DFT results

Compound & Symmetry & System & Theory & Remark & Result \\
\hline
IrAl & Pm-3m & V migration by the vacancy mechanism, on Al's site, paired with a vacancy of Al & r2SCAN & - & Bader charge on V at the saddle point 1.26 e; magnetic moment of V at the transition state 1.05 Bohr magnetons; transition-state relaxation volume 2.6 Å3; shortest V-Ir interatomic distance at the saddle point 2.30 Å \\
SiO₂ (amorphous, 4.1 surface OH per nm²) & - & V atom (in C3H7O2V; bonded to 2 O, and to 2 O of the surface) of the adsorbed product of the step O-H* + O-VO(OiPr)2* → (O)2VO(OiPr)* + iPrOH (earlier: VO(OiPr)3 binds at O-H and loses OiPr as iPrOH), coverage 0.69 per nm² & r2SCAN on r2SCAN+rVV10 geometries & one small patch, and a learned potential made the glass; the surface is metastable, as it has a lower form; the product may have lower forms; less sure, as electrons probably drifted into a level that the hole pulls down & Bader charge on core-ionised V, counting the hole's positive charge 1.91 e; ΔN_Bader of the adsorbate (core-hole state minus ground state, overestimates charge transfer) 0.58 \\